Computed values

## gas-phase dissociative electron attachment e⁻ + BCl2(NHtBu) → BCl(NHtBu) + Cl⁻
r²SCAN-D4//ωB97X-D3(BJ) results
remark: not checked against measurements
thermochemical threshold energy at 0 K: 1.37 eV

## bare Ru(0001), reaction Ru(dmbd)(CO)3 → Ru(dmbd)(CO)2* + CO* (Ru(dmbd)(CO)3 = tricarbonyl(2,3-dimethylbutadiene)ruthenium) at a full inhibitor layer of butylphosphonic acid (bound by BuPO3H2 → PC4H10O3* + ½ H2; 5.7 per nm²), 1.57 nm² cell
optB88-vdW//r²SCAN+rVV10 results
remark: not checked against measurements; a surface atom is drawn up, over an unknown barrier; includes a rearrangement of the surface; other bonds change too; the reference layer relaxed to a lower form; the top may be a constrained point on the way into the layer
transition-state energy (relative to the separated reactants): 4.99 eV

## thermal ALD of Al3Sc on Al/Sc-terminated Al3Sc(111) from Sc(MeCp)3, then Al(CH3)2Cl, then H2, doses: 10 Pa for 2 s then 100 Pa for 10 s then 100 Pa for 10 s, with 5 s purges
a mean-field microkinetic model on r²SCAN+rVV10//rev-vdW-DF2 (worse than guessing on published processes) results
remark: this model missed its lab check; growth from the precursor alone may be false; the precursor already loosens a ligand as it lands; the model has no sink for the precursor's carbon, so any that stays limits growth; the cycles deposit an excess of the co-reactant's metal, with solid C favoured; the co-reactant alone keeps depositing its own metal
net Al growth per cycle (300 °C): 1.3 atoms/nm²
net Sc growth per cycle (300 °C): 0.00 atoms/nm²
net Al growth per cycle (400 °C): 160 atoms/nm²
net Sc growth per cycle (400 °C): 0.00 atoms/nm²

## B3 aluminum phosphide, point defect Si_P, charge state -1
PBEsol results
on-site force constant of Si (in any direction): 12.6 eV/Å²

## Sc- and Nb-codoped o-ZrO₂ (Pca2₁), Sc at 12.5% and Nb at 12.5% of the cation sublattice, fully relaxed, one Zr₂₄Sc₄Nb₄O₆₄ SQS, uniform shift-across (SA) switching path through Pbcm, O passing through the cation planes
r²SCAN+rVV10 results
mean travel of the anions relative to the cations: 0.694 Å
effective charge of an anion over its travel: -2.01 e

## clean Co(0001), ordered monolayer of the thiol C11H24S (R-SH → RS* + ½ H2, R = undecyl)
r²SCAN+rVV10 on rev-vdW-DF2 geometries results
remark: not checked against measurements; a small difference, which magnifies errors
reaction energy per added molecule (on going from 3.81 to 4.76 per nm², negative if favourable): -2.6 eV
reaction energy per added molecule (on going from 4.76 to 5.44 per nm², negative if favourable): -3.0 eV

## the second transition state in the aqueous cleavage of the Si-C bond of Si(OH)3-CH2SiH3 (a cluster model of SiC or SiCO) by OH⁻, 4 further explicit waters, etchant at 1 mol/L, associative path; at this point: Si-C breaks and H transfer
ωB97M-V/SMD//B3LYP-D4 results
Si-C Wiberg bond order (bond to the leaving group): 0.17
intrinsic atomic orbital charge on the central Si: 1.89 e
intrinsic atomic orbital charge on the leaving C: -1.25 e

## dissociative electron capture by gaseous GeH₃(CF₃) to give GeH₂(CF₃)⁻ and atomic hydrogen
B2GP-PLYP-D3(BJ)//ωB97X-D3(BJ) results
remark: not checked against measurements
thermochemical threshold energy at 0 K: 1.18 eV

## amorphous Al2O3 with 7.2 OH per nm², reaction O-H* + SiH3(nBu) → O-SiH2(nBu)* + H2 (SiH3(nBu) = butylsilane), 1.11 nm² cell
r²SCAN+rVV10 results
remark: this method missed its lab check on barriers; a higher saddle may lie on the way; one patch of a glass that a learned potential made; the slab has a lower form
transition-state energy (relative to the separated reactants): 0.02 eV

## inward migration of F at the Mo₃Si(110) surface with Si termination, 1.5 F/nm², most stable site at depth ≤ 2.15 Å → most stable site at 2.15–4.3 Å depth
rev-vdW-DF2 + harmonic transition-state theory results
remark: not checked against measurements
log10 of the rate constant in s⁻¹ (200 °C): 6.8
log10 of the rate constant in s⁻¹ (300 °C): 7.8
log10 of the rate constant in s⁻¹ (400 °C): 8.5

## amorphous HfO₂/amorphous SiO₂ heterostructure, Si atom (bonded to 4 O at 1.63 to 1.65 Å; 0.2 Å into the amorphous HfO2 from the interface) in a stack
PBEsol ΔSCF on HSE06 geometries results
remark: atoms' shifts narrowly missed their lab check; one small model of the interface; the frozen core made Si's shifts 12% too large in test molecules; includes this model's interface dipole
core-level Si 2p binding-energy shift (relative to the mean line inside the amorphous SiO2): -0.30 eV
initial-state part of the Si 2p shift (relative to the mean line inside the amorphous SiO2): 0.14 eV
final-state (screening) part of the Si 2p shift (relative to the mean line inside the amorphous SiO2): -0.44 eV

## bare NiSi(010), in the setting Pnma, whose b is the shortest axis, C atom (bonded to 3 H, and to Ni of the surface) of intact adsorbed InMe3, coverage 0.89 per nm²
r²SCAN ΔSCF on r²SCAN+rVV10 geometries results
remark: its lab check passed, but had no case like this; the thin slab distorts; the surface is metastable, as it has a lower form; partly dissociated, with a bond stretched by over 18%; at best metastable, as a reacted form is lower
core-level C 1s binding energy (from the Fermi level, calibrated to one measured line): 283.05 eV

## MgSiO₃ in non-crystalline form, reaction Si-O + NH3 → Si-NH2 + H-O of one molecule with one Si-O bond, one typical scissile bond of 1.61 Å, first coordination shell of the attacked Si: 4 O, of the leaving O: 1 Si, 3 Mg at 82°, 99° and 113° from the bond
r²SCAN+rVV10 results
remark: barely checked against measurements; a learned potential made the glass; other bonds change too; probably about 0.2 eV too low, to judge by coupled cluster on molecules; the search is unsure in glasses with a metal; the attacked bond doesn't fully break
transition-state energy (relative to the free gas and the empty glass): 2.42 eV

## Si₃N₄/Al₀.₂₅Ga₀.₇₅N stack with interfaces on the polar Al₀.₂₅Ga₀.₇₅N faces, Si atom (bonded to 4 N at 1.70 to 1.88 Å; 2.8 Å from the defect's centre; 2.2 Å into the amorphous Si3N4 from the interface at the metal face (0001) of Al0.25Ga0.75N) at an N dangling bond (backed by two Si) (charge 0; spin moment 1 μB; 3.3 Å into the amorphous Si3N4 from the interface at the metal face (0001) of Al0.25Ga0.75N) in a stack
HSE06 ΔSCF results
remark: atoms' shifts narrowly missed their lab check; one small model of the interface; the mean of any spin-split line; the frozen core made Si's shifts 12% too large in test molecules
core-level Si 2p binding-energy shift (relative to the same atom without the defect): 0.03 eV

## amorphous In-Zn oxide (In:Zn = 5:1), O atom (bonded to 3 In; 3.12 Å from the defect) at interstitial H (charge -1; as a hydroxyl; nearest metals Zn at 2.5 Å, In at 2.6 Å, In at 2.8 Å, In at 2.9 Å and In at 2.9 Å)
HSE06 on r²SCAN geometries results
remark: such values missed their lab check; a learned potential made the glass; it may ionize in a larger cell; metals trap two of the electrons, and in HSE06 such forms are almost never as stable as charge +1; includes a lasting rearrangement of the glass
quadrupole coupling C_Q of ¹⁷O: 4.77 MHz

## aluminum in #225, cleavage through a sheet of interstitial O in the (111) plane, O areal density 3.63 nm⁻², i.e. 1 per 4 in-plane primitive cells, uncharged cell, interlayer spacing 2.30 Å at the cut
r²SCAN+rVV10 on r²SCAN geometries results
remark: not checked against measurements
change in the relaxed work of separation per O atom (its segregation energy from the crystal to the new surface, negative if it embrittles): -1.06 eV
relative change in the relaxed work of separation (from the pure crystal's): -28.0 %
relaxed work of separation (both faces together): 1.587 J/m²

## gallium arsenide in #216, Sb on As's site at the coherent twin boundary on (111), twinned by rotation, not reflection, net charge 0
r²SCAN (VASP) results
relaxation volume (far from the fault): 11.4 Å³

## SiH₂I₂ on a distorted clean cubic TaN(100) surface, molecular adsorption, coverage 0.65 nm⁻²
r²SCAN+rVV10 results
remark: this method missed its lab check; the thin slab distorts; the surface is metastable, as it has a lower form; at best metastable, as a reacted form is lower in r2SCAN+rVV10
adsorption energy (negative if bound): -2.71 eV

## In-Ga-Zn oxide (amorphous, 1:2:1 metal atomic ratio), O atom (bonded to 3 Ga; 3.56 Å from the defect) at interstitial H (charge -1; as H on metal; nearest metals Ga at 1.6 Å, Zn at 2.1 Å, Ga at 2.7 Å, Ga at 3.1 Å and Ga at 3.2 Å)
r2SCAN results
remark: not checked against measurements; a learned potential made the glass; usually not the lowest form at this charge; includes a lasting rearrangement of the glass; without the cell's charged background, about 0.2 eV higher per unit of positive charge; with the core hole its sign may differ
initial-state O 1s binding-energy shift (relative to its element's mean in the defect-free film): -0.07 eV
initial-state O 1s binding-energy shift (relative to the same atom without the defect): 0.06 eV

## surface step SiI(ads) → I(ads) + Si(ads) on NbSi₂(101̄2) with Si termination
optB88-vdW//rev-vdW-DF2 results
remark: the same calculation in rev-vdW-DF2 missed its lab check; a pose with a barely broken bond is lower; the saddle is mainly another motion than the bond's breaking
activation barrier from the adsorbed reactant: 0.44 eV

## Si₃N₄/Si(001) stack, N vacancy (charge -1; 3.3 Å into the amorphous Si3N4 from the interface; nearest its centre are Si at 1.4 Å, Si at 1.6 Å and N at 2.3 Å) in a stack
PBEsol on HSE06 geometries results
remark: atoms' shifts narrowly missed their lab check; one small model of the interface
initial-state Si 2p binding-energy shift caused by the defect (one atom 3.4 Å from the defect's centre): -0.20 eV
initial-state Si 2p binding-energy shift caused by the defect (one atom 3.5 Å from the defect's centre, the lower in value of 2 sorts there): -0.65 eV
initial-state Si 2p binding-energy shift caused by the defect (one atom 3.5 Å from the defect's centre, the higher in value of 2 sorts there): -0.19 eV

## In-Ga-Zn oxide (amorphous, 5:1:3 metal atomic ratio), O atom (bonded to 1 In and 3 Zn; 3.68 Å from the defect) at interstitial H (charge +1; as a hydroxyl; nearest metals Zn at 2.4 Å, In at 2.5 Å, In at 2.8 Å, In at 3.0 Å and In at 3.1 Å)
HSE06 on r²SCAN geometries results
remark: such values missed their lab check; a learned potential made the glass
quadrupole coupling C_Q of ¹⁷O: -2.13 MHz

## oxidative addition RhCl(CO)(g) + CH₃CH₂I(g) → Rh(C₂H₅)ClI(CO)(g)
ωB97X-D3(BJ) results
C-I distance (broken bond, in the product): 3.38 Å
C-I Mayer bond order (broken bond, in the product): 0.00
Rh-C distance (new bond in the product): 1.99 Å
Rh-C Mayer bond order (new bond in the product): 0.97
Rh-I distance (new bond in the product): 2.58 Å
Rh-I Mayer bond order (new bond in the product): 0.99

## SiMe3(NHSiMe3) adsorbed on Si(100)-(2×1), with one NH2 and one H on each dimer, and every NH2 on the same side of the row, coverage 0.85 per nm², intact
rev-vdW-DF2//r²SCAN+rVV10 results
remark: not checked against measurements
adsorption energy (negative if bound): -0.63 eV